DFT results

* Ti atom at the [1-100]-axis symmetric tilt grain boundary on the (11-23) plane of hcp Ru, most stable site, one solute atom per 0.83 nm²: r²SCAN shortest Ti-Ru distance from the solute 2.66 Å, Bader charge of the Ti solute 1.47 e, Voronoi volume of the Ti solute 15.7 Å³